According to r2SCAN, the 180° polarization domain wall on the (100) plane of orthorhombic ZrO2 (space group No. 29, Pca2_1) (tetragonal distortion pattern preserved, polar layers aligned, strain perpendicular to the polar axis of -1.5% along a and 0% along b) (remark: not checked against measurements) has a wall energy of 187.2 mJ/m², a barrier for the whole wall to move one step, with oxygen staying in its cation tetrahedron of 58.2 mJ/m² and a cross-wall polarization change (O staying in its cation tetrahedron) of 108.4 μC/cm².
According to r2SCAN+rVV10, the (11-20)-plane 180° domain wall of wz-SiC (armchair inversion domain wall, biaxial strain of -2% normal to the polar axis) (remark: not checked against measurements) has a wall energy of 604.6 mJ/m², an areal energy barrier for rigid domain-wall motion by one step of 647.7 mJ/m², a zero-barrier field for rigid domain-wall motion at 0 K of 43 MV/cm and a polarization jump across the domain wall of 400.5 μC/cm².
According to r2SCAN+rVV10, the (10-10)-plane 180° domain wall of wz-Al0.167Ga0.833N (zigzag inversion domain boundary (IDB*), single random configuration of 216 sites) (remark: not checked against measurements) has a wall energy of 333 mJ/m² and a mean barrier for uniform one-step translation of the domain wall without kinks or nuclei of 559 mJ/m².
According to LDA on r2SCAN+rVV10 geometries, the 180° domain wall on (100) in polar orthorhombic (Pca21) Hf0.5Zr0.5O2 (with the tetragonal pattern reversed and the polar layers in register, cations ordered in planes that alternate along c, at -3% biaxial strain across the polar axis) (remark: not checked against measurements) has a wall energy of 101.6 mJ/m² and an energy barrier for rigid translation of the entire wall by one step, O crossing the cation plane of 76.6 mJ/m².
According to LDA on r2SCAN+rVV10 geometries, the (10-10)-plane 180° domain wall of wz-Al0.833Zn0.083Ti0.083N (zigzag inversion domain boundary (IDB*), single random configuration of 216 sites) (remark: not checked against measurements) has a wall energy of 236 mJ/m² and a mean barrier for uniform one-step translation of the domain wall without kinks or nuclei of 378 mJ/m².
According to LDA on r2SCAN+rVV10 geometries, the 180° polarization domain wall on the (010) plane of orthorhombic HfO2 (space group No. 29, Pca2_1) (with the tetragonal pattern reversed and the polar layers shifted by half a cell, strained across the polar axis by 0% along a and +3% along b) (remark: not checked against measurements; the cell's two walls differ) has a wall energy of 380.1 mJ/m² and a barrier for the whole wall to move one step, with oxygen staying in its cation tetrahedron of 359.0 mJ/m².
According to LDA on r2SCAN+rVV10 geometries, the 180° domain wall on (31-40) in wurtzite InN (an IDB* with a kink every 3½ cells, whose step moves those kinks, at +4% biaxial strain across the polar axis) (remark: not checked against measurements; one structure has almost no gap) has a wall energy of 191 mJ/m² and an areal energy barrier for rigid domain-wall motion by one step of 62.0 mJ/m².
According to r2SCAN, the 180° domain wall on (10-10) in wurtzite GaN (the zigzag inversion boundary IDB*, at -4% biaxial strain across the polar axis) (remark: not checked against measurements) has a wall energy of 398.2 mJ/m², an areal energy barrier for rigid domain-wall motion by one step of 782.0 mJ/m² and a polarization jump across the domain wall of 302.3 μC/cm².
At the r2SCAN on r2SCAN+rVV10 geometries level, the 180° domain wall on (010) in polar orthorhombic (Pca21) Zr0.750Ce0.250O2 (with the tetragonal pattern reversed and the polar layers in register, which is locally Pbca, one random arrangement of 168 sites) (remark: not checked against measurements) shows a wall energy of 15 mJ/m² and a mean barrier for the wall to move one step, held flat (with oxygen crossing the cation plane) of 317 mJ/m².
According to PBEsol, the (10-10)-plane 180° domain wall of wz-AlN (zigzag inversion domain boundary of IDB* type, (0001) biaxial strain of -1%) (remark: not checked against measurements) has a wall energy of 265.2 mJ/m², an areal energy barrier for rigid domain-wall motion by one step of 549.3 mJ/m² and a polarization jump across the domain wall of 277.3 μC/cm².
According to r2SCAN+rVV10, the 180° ferroelectric domain wall on (110) in tetragonal PbTiO3 (biaxially strained by -2% in the plane perpendicular to the polarization) (remark: not checked against measurements) has a wall energy of 269.1 mJ/m², an areal energy barrier for rigid domain-wall motion by one step of 326.5 mJ/m², a polarization jump across the domain wall of 228.9 μC/cm², a wall-normal expansion of 2 pm and a largest Bloch-like polar displacement in the wall of 0.000 Å.
At the HSE06 on r2SCAN+rVV10 geometries level, the (10-10)-plane 180° domain wall of wz-ZnO (zigzag inversion domain boundary of IDB* type, (0001) biaxial strain of +2%) (remark: not checked against measurements) shows a wall energy of 128.4 mJ/m² and an areal energy barrier for rigid domain-wall motion by one step of 174.9 mJ/m².
According to HSE06 on r2SCAN+rVV10 geometries, the (10-10)-plane 180° domain wall of wz-MgS (IDB* running along the zigzag direction) (remark: not checked against measurements) has a wall energy of 76 mJ/m² and an areal energy barrier for rigid domain-wall motion by one step of 185.5 mJ/m².
At the HSE06 on r2SCAN+rVV10 geometries level, the 180° polarization domain wall on the (010) plane of orthorhombic Hf0.750Ce0.250O2 (space group No. 29, Pca2_1) (tetragonal pattern flipped at the wall, polar layers unshifted, local structure as in the Pbca phase, one random solid-solution snapshot, N = 168 sites) (remark: not checked against measurements) shows a wall energy of 12 mJ/m² and a mean barrier for the wall to move one step, held flat (with oxygen crossing the cation plane) of 387 mJ/m².
At the HSE06 on r2SCAN+rVV10 geometries level, the (10-10)-plane 180° domain wall of wz-Ga0.870Sc0.130N (zigzag inversion domain boundary (IDB*), single random configuration of 216 sites) (remark: not checked against measurements) shows a wall energy of 249 mJ/m² and a mean barrier for uniform one-step translation of the domain wall without kinks or nuclei of 499 mJ/m².
At the HSE06 on r2SCAN+rVV10 geometries level, the (10-10)-plane 180° domain wall of wz-GaP (zigzag inversion domain boundary of IDB* type, (0001) biaxial strain of +3%) (remark: not checked against measurements) shows a wall energy of 187.2 mJ/m² and an areal energy barrier for rigid domain-wall motion by one step of 459.3 mJ/m².
According to r2SCAN on r2SCAN+rVV10 geometries, the 180° ferroelectric domain wall on (100) in tetragonal PbTi0.500Zr0.500O3 (one random 180-site configuration) (remark: not checked against measurements; the walls aren't all flat) has a wall energy of 126 mJ/m² and a mean barrier for uniform one-step translation of the domain wall without kinks or nuclei of 32 mJ/m².
At the r2SCAN+rVV10 level, the (11-20)-plane 180° domain wall of wz-Al0.917Y0.083N (armchair domain wall, single random-alloy snapshot (240 sites)) (remark: not checked against measurements) shows a wall energy of 246 mJ/m² and a mean barrier for uniform one-step translation of the domain wall without kinks or nuclei of 272 mJ/m².
At the HSE06 on r2SCAN+rVV10 geometries level, the (11-20)-plane 180° domain wall of wz-Al0.875Sc0.125N (armchair domain wall, single random-alloy snapshot (240 sites)) (remark: not checked against measurements) shows a wall energy of 254 mJ/m² and a mean barrier for uniform one-step translation of the domain wall without kinks or nuclei of 266 mJ/m².
At the r2SCAN level, the 180° polarization domain wall on the (110) plane of orthorhombic Zr0.75Hf0.25O2 (space group No. 29, Pca2_1) (with the tetragonal pattern kept and the polar layers in register, cations ordered with one Hf in each 12-atom cell) (remark: not checked against measurements) shows a wall energy of 293.4 mJ/m², a barrier for the whole wall to move one step, with oxygen staying in its cation tetrahedron of 49.1 mJ/m² and a cross-wall polarization change (O staying in its cation tetrahedron) of 103.6 μC/cm².